Zn(iPr-amd)(C2H5) adsorbed on Co(0001), iPr-amd: N,N'-diisopropylacetamidinate
functional: optB88-vdW//rev-vdW-DF2
remark: the same calculation in rev-vdW-DF2 missed its lab check
adsorbate binding energy (negative = attractive): -2.38 eV
E_f (vs. Zn(s), CH₄(g), NH₃(g), H₂(g)): 6.23 eV